At the r2SCAN-L level, Mg2Tl [P31m, no. 157] shows a mean density of states in a window of roughly ±0.4 eV centred on EF of 0.365 states/eV per atom. At the DFT-PBEsol level, a neutral Ba-site vacancy in ordered Ba0.5Sr0.5MgSi [P4mm, no. 99] (24-atom cell) shows a mean density of states in a window of roughly ±0.4 eV centred on EF of 0.397 states/eV per atom. At the TPSS level, YRu4P12 [Im-3] shows a mean density of states in a window of roughly ±0.4 eV centred on EF of 0.177 states/eV per atom. According to rVV10, a substitutional Br impurity at the S site (site 1 of 7) in ordered MoVS3.5Se0.5 [P1, no. 1] (1 in 14) has a mean density of states in a window of roughly ±0.4 eV centred on EF of 0.488 states/eV per atom. At the DFT-r2SCAN level, Ag4Cu3 [I4mm, no. 107] shows a mean density of states in a window of roughly ±0.4 eV centred on EF of 0.272 states/eV per atom. At the DFT-r2SCAN level, rock-salt ScSe shows a mean density of states in a window of roughly ±0.4 eV centred on EF of 0.618 states/eV per atom. According to DFT (LDA), a substitutional Bi impurity at the Sn site (next to 2 Ag and 5 Au) in Au7AgIn6Sn2 [Pmm2, no. 25] (1 in 4) has a mean density of states in a window of roughly ±0.4 eV centred on EF of 0.330 states/eV per atom. At the AM05 level, a substitutional Si impurity at the As site (4-fold site) in Mg4PbP2As2 [P4/mmm, no. 123] (1 in 8) shows a mean density of states in a window of roughly ±0.4 eV centred on EF of 0.453 states/eV per atom. At the SCAN+rVV10 level, a substitutional Pt impurity at the Ir site in W2Ru5Ir [I4/mmm, no. 139] (1 in 4) shows a mean density of states in a window of roughly ±0.4 eV centred on EF of 0.714 states/eV per atom. According to DFT-r2SCAN, a substitutional Hf impurity at the Nb site (14-fold site) in Nb4W2Mo3 [P-3m1, no. 164] (1 in 16) (remark: doubtful: the average over energy may be far from the value at the Fermi level itself, and can even change the other way) has a mean density of states in a window of roughly ±0.4 eV centred on EF of 0.609 states/eV per atom. According to vdW-DF-cx, Zr substituting for Hf in Hf4Co7Ge6 [Im-3m] (1 in 8) has a mean density of states in a window of roughly ±0.4 eV centred on EF of 0.529 states/eV per atom. According to DFT-r2SCAN, a neutral C-site vacancy (site 1 of 4) in ZrNb4CrC6 [P2/m, no. 10] (24-atom cell) (remark: not the ground state) has a mean density of states in a window of roughly ±0.4 eV centred on EF of 0.323 states/eV per atom, a spin polarization near EF of 7.30 %, a total spin magnetic moment of the cell of 4.735 μB and a largest single-site spin moment (m_max) of 2.433 μB. According to DFT-r2SCAN, Y2Fe2In [P2/m, no. 10] has a mean density of states in a window of roughly ±0.4 eV centred on EF of 0.812 states/eV per atom. At the mBEEF level, La substituting for Sr in SrPt2Si [P3212] (1 in 9) shows a mean density of states in a window of roughly ±0.4 eV centred on EF of 0.372 states/eV per atom. At the GAM level, a substitutional Au impurity at the Cu site in YCu4Ga8 [C2/m, no. 12] (1 in 8) shows a mean density of states in a window of roughly ±0.4 eV centred on EF of 0.295 states/eV per atom. At the DFT-r2SCAN level, a substitutional Zn impurity at the Mg site (next to 2 Au, 8 Mg and 2 Pd) in Mg8PdAu2 [Immm, no. 71] (1 in 32) shows a mean density of states in a window of roughly ±0.4 eV centred on EF of 0.315 states/eV per atom. According to DFT-r2SCAN, a neutral Hf antisite on the Ti site in ordered Hf0.5Ti0.5MoN2 [C2/m, no. 12] (32-atom cell) has a mean density of states in a window of roughly ±0.4 eV centred on EF of 0.380 states/eV per atom. According to DFT-HSE06, hexagonal close-packed Ru has a mean density of states in a window of roughly ±0.4 eV centred on EF of 0.623 states/eV per atom. At the DFT-HSE06 level, a neutral In vacancy (10-fold site) in Pd11Au4In9 [Cmmm] (48-atom cell) shows a mean density of states in a window of roughly ±0.4 eV centred on EF of 0.293 states/eV per atom. At the DFT-HSE06 level, Sc3SiSe2 [C2/c, no. 15] shows a mean density of states in a window of roughly ±0.4 eV centred on EF of 0.261 states/eV per atom. According to DFT-HSE06, CaLaCo4Ge4 [P4/mmm, no. 123] has a mean density of states in a window of roughly ±0.4 eV centred on EF of 0.306 states/eV per atom. According to DFT (LDA), a substitutional Ta impurity at the Au site in A15 V3Au (1 in 8) has a mean density of states in a window of roughly ±0.4 eV centred on EF of 1.335 states/eV per atom. At the r2SCAN+SOC level, a neutral Nb antisite on the Ti site (site 2 of 2) in ordered TiTa0.25Nb0.75C2 [C2/m, no. 12] (48-atom cell) shows a mean density of states in a window of roughly ±0.4 eV centred on EF of 0.301 states/eV per atom. According to BLYP, a neutral Mg-on-In antisite (site 4 of 5) in MgIn12Sn3 [P4/mmm] (32-atom cell) has a mean density of states in a window of roughly ±0.4 eV centred on EF of 0.444 states/eV per atom. At the WC level, a substitutional In impurity at the Ti site in cubic TiAl3 (1 in 8) shows a mean density of states in a window of roughly ±0.4 eV centred on EF of 0.546 states/eV per atom. At the DFT (LDA) level, a neutral S-site vacancy (site 2 of 4) in ZrWMo2S8 [P-6m2, no. 187] (36-atom cell) shows a mean density of states in a window of roughly ±0.4 eV centred on EF of 0.182 states/eV per atom. According to DFT-HSE06, a substitutional Cd impurity at the Mg site in MgHfBi [I4/mmm, no. 139] (25% Cd) has a mean density of states in a window of roughly ±0.4 eV centred on EF of 0.357 states/eV per atom. At the DFT-PBEsol level, Sc2CrMnCSi2 [Cm, no. 8] shows a mean density of states in a window of roughly ±0.4 eV centred on EF of 0.610 states/eV per atom, a spin polarization near EF of 2.84 % and a largest single-site spin moment (m_max) of 0.432 μB. According to DFT-HSE06, O substituting for N (next to 3 Ca and 3 Nb) in Ca4HfNb3N8 [R-3m] (6.25% O) has a mean density of states in a window of roughly ±0.4 eV centred on EF of 0.248 states/eV per atom. According to DFT-PBEsol, ordered Hf4.5Ti0.5N2 [P-1, no. 2] (middle pair) has a mean density of states in a window of roughly ±0.4 eV centred on EF of 0.589 states/eV per atom and an energy of the pair relative to the two isolated defects of -0.082 eV. According to r2SCAN+D4+SOC, permingeatite (Cu3SbSe4) has a mean density of states in a window of roughly ±0.4 eV centred on EF of 0.324 states/eV per atom. At the DFT-PBEsol level, V4Ni5 [I4/mmm, no. 139] shows a mean density of states in a window of roughly ±0.4 eV centred on EF of 1.179 states/eV per atom.